We ran hybrid DFT (HSE06) on Al_{i} in ferroelectric NbLiO3 (R3c) (remark: the guest may have taken a host atom's site) and found that its distance from the Al atom to its nearest neighbour, O (charge +3) is 1.90 Å, its distance from the Al atom to its nearest neighbour, O (charge +2) is 1.90 Å and its distance from the Al atom to its nearest neighbour, O (charge +1) is 1.82 Å.
When the gas-phase dissociative electron attachment e⁻ + C2H3F → CH2=CF + H⁻ (parent molecule: fluoroethylene) is calculated with CCSD(T)//ωB97X-D3(BJ) (remark: not checked against measurements), the thermochemical threshold energy at 0 K is 4.06 eV.